Simulation summary

* decomposition of adsorbed SiIN(C(CH₃)(NCH(CH₃)₂))(CH(CH₃)₂) to adsorbed N,N'-diisopropylacetamidinate and adsorbed SiI on the silicon-terminated (111) surface of CoSi₂, iPr-amd: N,N'-diisopropylacetamidinate: r2SCAN+rVV10//rev-vdW-DF2 (remark: not checked against measurements) reaction energy with each species adsorbed separately -0.30 eV
* Ir(CH₂CHCH₂)(CO)₃* → Ir(CH₂CHCH₂)(CO)₂* + CO* step on the Si-terminated IrSi(011) surface, indexed with b < a < c: optB88-vdW//rev-vdW-DF2 (remark: this method puts whole depositions too far uphill) reaction energy with each species adsorbed separately -0.65 eV
* amorphous SiO2 with 4.1 OH per nm², reaction O-H* + Ru(cymene)(chd) → O-Ru(chd)(cymene·H)* (Ru(cymene)(chd) = (1,3-cyclohexadiene)(p-cymene)ruthenium), 1.45 nm² cell: HSE06-D3(BJ)//r2SCAN+rVV10 (remark: not checked against measurements; one patch of a glass that a learned potential made; the reference surface relaxed to a lower form; the slab has a lower form) annealed-surface reaction energy, separated reactants to adsorbed products -0.85 eV
* reaction Cu(P(CH3)3)(acac)* → Cu(acac)* + P(CH3)3* on Al-terminated θ-CuAl2(001), acac: acetylacetonate: RPBE//rev-vdW-DF2 (remark: this method puts whole depositions too far uphill; a bond is so stretched that an adsorbate may be little more than its pieces; the surface itself rearranges) reaction energy with each species adsorbed separately 0.08 eV
* breakup of surface-bound SiHCH₃ into surface-bound SiCH₃ and H fragments on (021)-oriented, Si-terminated C49 TiSi₂ (crystal axes chosen so that a < c < b): r2SCAN+rVV10//rev-vdW-DF2 (remark: not checked against measurements) reaction energy with each species adsorbed separately -0.46 eV
* the reaction CH3NCH2* → CH3NCH* + H* on Al/Ir-terminated IrAl(110): optB88-vdW//rev-vdW-DF2 (remark: not checked against measurements) reaction energy with each species adsorbed separately -0.27 eV
* the reaction Ni(CO)4* → Ni(CO)3* + CO* on Ni/Si-terminated NiSi(111): rev-vdW-DF2 (remark: this method puts whole depositions too far uphill) reaction energy with each species adsorbed separately -0.69 eV
* the reaction CH3NC* → CH2NC* + H* on Al/Co-terminated CoAl(110): optB88-vdW//rev-vdW-DF2 (remark: not checked against measurements) reaction energy with each species adsorbed separately 0.17 eV